DFT results

Formula, Case, Functional, Remark, Length of the breaking O-H bond in the transition state [Å], Magnitude of the imaginary frequency at the transition state in the rigid-slab approximation [cm-1], Transition-state net Bader charge of the adsorbate [e], E_ZPE(TS) − E_ZPE(IS) [eV]
HCOOH* → HCOO* + H* on Mo(321) precovered with 9.0 CO/nm², 1.11 nm² cell, rev-vdW-DF2, the layer has a lower arrangement that the search missed; the search may have missed a lower arrangement of the layer, 1.34, 1289, -0.36, -0.17